First-principles data

Ru2Al3 (space group I4/mmm), Sn on Al's site, the lowest of the inequivalent sites
functional: r2SCAN meta-GGA
remark: not checked against measurements
heat of solution of tin (references: bulk Sn and bulk Al): 1.16 eV

Er in place of Al at the 180° domain wall on (11-20) in wurtzite AlN, the armchair inversion boundary, charge 0, one defect per 107 Å² of wall, wall moving held flat
functional: LDA on r2SCAN+rVV10 geometries
remark: not checked against measurements
activation energy for the domain wall to step through the defect (easier direction): 1.750 eV
energy barrier for the domain wall to step through the defect in the harder direction: 1.750 eV
highest overall energy barrier for domain-wall motion past the defect in the easier direction: 2.032 eV
ΔE_barrier for the DW to pass the defect, overall, harder direction: 2.033 eV
energy barrier for moving the defect-free domain wall over the same wall area: 1.946 eV

sapphire (Al2O3), Vac_O–Hf_Al center, in its lowest form at each charge
functional: HSE06 hybrid DFT
remark: the spin is unsure; not checked against measurements
E(0/-1) - E_VBM: 6.57 eV
pressure coefficient of ε(0/-1) − EV: 14 meV/GPa
rate of change with pressure of EC − ET for the (0/-1) level: 37 meV/GPa

amorphous indium-gallium oxide (2:1 In:Ga), metal with a share of the trapped electrons at an O vacancy holding one H (charge -1; with two electrons trapped on metals)
functional: HSE06 on r2SCAN geometries
remark: such values missed their lab check, which had only other elements; a learned potential made the glass; most sites may ionize in a larger cell; some sites aren't minima in HSE06; some sites include a lasting rearrangement of the glass; most sites are probably less stable than at charge +1
mean abs(C_Q) of ¹¹⁵In bonded to 4 O (13 sites): 240 MHz
mean abs(C_Q) of ¹¹⁵In bonded to 5 O (4 sites): 289 MHz

monoclinic HfO2, Vac_O–Sr_Hf center, on the O site with 3 Hf neighbours at a mean 2.08 Å, net spin 1 μB at charge -1 and 0 μB at charge -2
functional: HISS + one-dimensional multiphonon theory with HSE06 coupling
remark: other routes probably dominate; such values missed their lab check badly, and real capture can be far faster
σn (direct multiphonon, 300 K, q = -1): 7.7e-19 cm²

V_O + H near the interface of m-HfO2(001) on amorphous SiO2, 2.0 Å into the amorphous SiO2 from interface 1
functional: r2SCAN meta-GGA
remark: one site in one model; a nearby site is lower; a lower state of another sort isn't counted; includes a wider rearrangement of the stack; not checked against measurements
energy released on binding a free H atom, with the defect in charge state 0 both before and after: 2.05 eV
binding energy (positive if bound) relative to a free H atom (Fermi level at the CBM of monoclinic HfO2): 3.64 eV

hydroxylated wurtzite ZnO(10-10) slab with surface densities of 3.0 terminal OH, 3.0 bridging OH and 3.0 H2O per nm², C atom (in C3H9Si; bonded to 3 H and Si; one of 3 alike) of reacted SiMe3Cl (split into C3H10OSi (with OH from the slab, with no bond to the surface) and Cl (on Zn)), coverage 0.75 per nm²
functional: PBEsol ΔSCF on r2SCAN+rVV10 geometries
remark: its lab check passed, but had no case like this; other products may be lower
EB(C 1s) (adsorbate-free surface E_vac = 0, calibrated to one experimental line): 288.82 eV

hydrogen diffusing through bulk molybdenum
functional: RPBE
remark: the same calculation in r2SCAN missed its lab check
activation energy of diffusion, Ea, with any defect formation energy included: 0.16 eV